Computed values

A defect pair of interstitial hydrogen and nitrogen on the oxygen site in monoclinic HfO₂ [#14] (O site, CN = 3 (Hf), d_avg = 2.08 Å, M = 0 μB (q = +2), 1 μB (q = +1)) was studied in DD-r²SCAN (remark: a lower electronic state was found; one charge is never the lowest (negative U); the carrier changes its orbital on the way; one vibration describes it poorly; such barriers missed their lab check, and real ones can be far lower), where its electron capture barrier from Marcus theory (initial charge state +2) equals 0.06 eV.
Within HISS, a substitutional gold atom in Si (total magnetization (μB): 1 for q = 0, 0 for q = -1) (remark: the spin is unsure; a lower electronic state was found; such barriers missed their lab check, and real ones can be far lower) is found to have an electron capture barrier from Marcus theory (initial charge state 0) of 0.42 eV and a Marcus barrier for valence-band hole capture by the -1 charge state of 0.63 eV.